Simulation summary

zinc blende ZnS, substitutional Pt on the Zn site by r²SCAN (remark: this charge state isn't settled) -> Pt–S nearest-neighbour bond length for charge +1 2.37 Å, Δr(Pt) from the lattice site, q = +1 0.04 Å